crystal & symmetry & case & functional & remark & defect formation enthalpy ΔH$_{f}$ [eV] \\
\hline
Ba$_{3}$RuCu$_{2}$O$_{9}$ & P-3m1 & neutral interstitial H atom (H$_{i}$), pure-element reservoirs, 30-atom supercell & DFT (LDA) & doubtful: it includes the strain energy of another functional's geometry & -1.30 \\
CeNi$_{4}$B & P6/mmm & neutral Ni vacancy (V$_{Ni}$) (6-fold site), pure-element reservoirs, 36-atom supercell & hybrid DFT (HSE06) & doubtful: it includes the strain energy of another functional's geometry & 1.27 \\
Sn$_{3}$P$_{4}$ & R-3m & neutral P-on-Sn antisite (P$_{Sn}$) (3-fold site), in the tin-rich limit, using a cell of 28 atoms & hybrid DFT (HSE06) & doubtful: it includes the strain energy of another functional's geometry & 0.73 \\
RhPdIn$_{2}$ & P4/mmm & neutral interstitial C atom (C$_{i}$), pure-element reservoirs, 32-atom supercell & hybrid DFT (HSE06) & doubtful: it includes the strain energy of another functional's geometry & 3.59 \\
BaAlBO3F2 & P63/m & neutral Al-on-Ba antisite, 48-atom cell, from the pure elements & DFT (PBEsol) & - & 5.92 \\
UPb$_{2}$TeO$_{8}$ & P2$_{1}$/c & neutral O vacancy (V$_{O}$) (site 4 of 4), pure-element reservoirs, 24-atom supercell & r2SCAN+rVV10 & - & 1.95 \\
molybdenum(VI) dichloride dioxide & Cc & neutral Cl vacancy (V$_{Cl}$) (site 2 of 2), pure-element reservoirs, 30-atom supercell & r2SCAN+rVV10 & - & 1.88 \\
In4NAs2Sb & R3m & neutral N-on-As antisite (site 1 of 2), 32-atom cell, from the pure elements & r2SCAN+SOC & doubtful: it includes the strain energy of another functional's geometry & 1.58 \\
NiZnAs & P4/nmm & neutral Zn-on-Ni antisite (Zn$_{Ni}$), pure-element reservoirs, 24-atom supercell & DFT (PBEsol) & - & 1.01 \\
Sc$_{3}$HfCu$_{2}$ & P4/mmm & neutral Sc-on-Hf antisite (Sc$_{Hf}$), pure-element reservoirs, 24-atom supercell & PET-MAD-S 1.6 (machine-learned potential) & - & 0.04 \\
Ba$_{2}$SnBiO$_{6}$ & Fm-3m & neutral Sn vacancy (V$_{Sn}$), pure-element reservoirs, 40-atom supercell & hybrid DFT (HSE06) & doubtful: it includes the strain energy of another functional's geometry & 4.60 \\
AuCu$_{2}$In & I-4m2 & neutral In-on-Au antisite (In$_{Au}$), pure-element reservoirs, 36-atom supercell & PET-OMat-S (machine-learned potential) & - & 0.83 \\